DFT results

ωB97M-V//ωB97X-D3(BJ) run on dissociation of gas-phase RuFCl3⁺ into RuFCl2⁺ and Cl (remark: not checked against measurements; a ground state's spin is unsure) finished: 0 K dissociation energy = 2.20 eV
HSE06 on r²SCAN geometries run on indium gallium oxide (amorphous, 1 In per 5 Ga), Ga atom (bonded to 5 O; 3.84 Å from the defect) at interstitial H (charge +1; as a hydroxyl; nearest metals Ga at 2.4 Å, Ga at 2.6 Å, In at 2.7 Å, Ga at 2.9 Å and Ga at 3.6 Å) (remark: such values missed their lab check; a learned potential made the glass) finished: C_Q (e²qQ/h) of ⁷¹Ga = -21.9 MHz
ωB97M-V/SMD//B3LYP-D4 run on Si-N bond breaking by HF2⁻(aq) in SiCN modeled as a Si(OH)3-NHSi(CH3)3 cluster, 3 additional explicit water molecules, 1 M etchant, associative mechanism (remark: this method missed its lab check; the change with temperature is unreliable; ωB97M-V's Si-N barriers are far below those from measured etch rates) finished: free energy of activation ΔG_act (80 °C, max. rise from reactants or any prior minimum) = 56.4 kJ mol⁻¹, decadic logarithm of the Eyring–Polanyi rate per bond in s⁻¹ at 80 °C with etchant at 1 mol dm⁻³ = 4.5
HSE06 on r²SCAN geometries run on indium gallium oxide (amorphous, 1 In per 2 Ga), Ga atom (bonded to 4 O; 3.03 Å from the defect) at an O vacancy holding one H (charge +1; as H on metal; the missing O was bonded to 4 Ga; nearest metals Ga at 1.8 Å, Ga at 2.0 Å, Ga at 2.2 Å, Ga at 2.2 Å and Ga at 3.3 Å) (remark: such values missed their lab check; a learned potential made the glass) finished: C_Q (e²qQ/h) of ⁷¹Ga = 9.8 MHz